Simulation summary

Task: estimate the r2SCAN result for Ga2Mo3VC2 (P3m1).
Answer: vanadium electric field gradient (V_zz) 0.80 ×10²¹ V/m², electric field gradient asymmetry η at the vanadium nucleus 0.00, modulus of the vanadium nuclear quadrupole coupling e²Qq/h 1.00 MHz and highest pure quadrupole resonance frequency of vanadium 0.215 MHz

Task: estimate the r2SCAN result for Gd2Ge2O7 (C2/m).
Answer: gadolinium electric field gradient (V_zz) 17.0 ×10²¹ V/m², electric field gradient asymmetry η at the gadolinium nucleus 0.87, modulus of the gadolinium nuclear quadrupole coupling e²Qq/h 521 MHz, highest pure quadrupole resonance frequency of gadolinium 291 MHz, germanium electric field gradient (V_zz) 6.21 ×10²¹ V/m² and electric field gradient asymmetry η at the germanium nucleus 0.22

Q: What does r2SCAN give for SnPt2CaSi (P4/nmm)?
A: The silicon electric field gradient (V_zz) is -2.17 ×10²¹ V/m² and the electric field gradient asymmetry η at the silicon nucleus is 0.00.

Task: estimate the r2SCAN result for CaLa2Ru (R3m).
Answer: calcium electric field gradient (V_zz) 1.30 ×10²¹ V/m², electric field gradient asymmetry η at the calcium nucleus 0.00, modulus of the calcium nuclear quadrupole coupling e²Qq/h 1.29 MHz, highest pure quadrupole resonance frequency of calcium 0.275 MHz, ruthenium electric field gradient (V_zz) -2.46 ×10²¹ V/m² and electric field gradient asymmetry η at the ruthenium nucleus 0.00

Task: estimate the r2SCAN result for FeTaGe (Pnma).
Answer: tantalum electric field gradient (V_zz) -5.70 ×10²¹ V/m², electric field gradient asymmetry η at the tantalum nucleus 0.30, modulus of the tantalum nuclear quadrupole coupling e²Qq/h 437 MHz, highest pure quadrupole resonance frequency of tantalum 92.8 MHz, iron electric field gradient (V_zz) -1.64 ×10²¹ V/m² and electric field gradient asymmetry η at the iron nucleus 0.56

Task: estimate the r2SCAN result for Ca4N4Se (Pnma).
Answer: selenium electric field gradient (V_zz) -7.93 ×10²¹ V/m² and electric field gradient asymmetry η at the selenium nucleus 0.67

Task: estimate the r2SCAN result for YMg4Pd5 (P4/mmm).
Answer: yttrium electric field gradient (V_zz) -7.19 ×10²¹ V/m² and electric field gradient asymmetry η at the yttrium nucleus 0.00

Task: estimate the r2SCAN result for Zr3Rh2Au3 (P-62m).
Answer: zirconium electric field gradient (V_zz) 5.59 ×10²¹ V/m², electric field gradient asymmetry η at the zirconium nucleus 0.03, modulus of the zirconium nuclear quadrupole coupling e²Qq/h 23.8 MHz, highest pure quadrupole resonance frequency of zirconium 7.13 MHz, rhodium electric field gradient (V_zz) 12.5 ×10²¹ V/m² and electric field gradient asymmetry η at the rhodium nucleus 0.00

Task: estimate the r2SCAN result for ZrCu2TeSe2 (C2/m).
Answer: zirconium electric field gradient (V_zz) -5.65 ×10²¹ V/m², electric field gradient asymmetry η at the zirconium nucleus 0.05, modulus of the zirconium nuclear quadrupole coupling e²Qq/h 24.0 MHz, highest pure quadrupole resonance frequency of zirconium 7.21 MHz, tellurium electric field gradient (V_zz) 15.9 ×10²¹ V/m² and electric field gradient asymmetry η at the tellurium nucleus 0.52

Task: estimate the r²SCAN+rVV10 result for TlLiRb2Br5 (Cmc21).
Answer: lithium electric field gradient (V_zz) 0.096 ×10²¹ V/m², electric field gradient asymmetry η at the lithium nucleus 0.39, modulus of the lithium nuclear quadrupole coupling e²Qq/h 0.093 MHz, highest pure quadrupole resonance frequency of lithium 0.048 MHz, thallium electric field gradient (V_zz) -10.1 ×10²¹ V/m² and electric field gradient asymmetry η at the thallium nucleus 1

Task: estimate the r²SCAN+rVV10 result for BiAu2CaSb (P21/m).
Answer: calcium electric field gradient (V_zz) 1.12 ×10²¹ V/m², electric field gradient asymmetry η at the calcium nucleus 0.69, modulus of the calcium nuclear quadrupole coupling e²Qq/h 1.11 MHz, highest pure quadrupole resonance frequency of calcium 0.225 MHz, bismuth electric field gradient (V_zz) -36.7 ×10²¹ V/m² and electric field gradient asymmetry η at the bismuth nucleus 0.33

Q: What does r²SCAN+rVV10 give for TlYGa2I6 (R3)?
A: The thallium electric field gradient (V_zz) is 1.22 ×10²¹ V/m², the electric field gradient asymmetry η at the thallium nucleus is 0.00, the yttrium electric field gradient (V_zz) is -0.163 ×10²¹ V/m² and the electric field gradient asymmetry η at the yttrium nucleus is 0.00.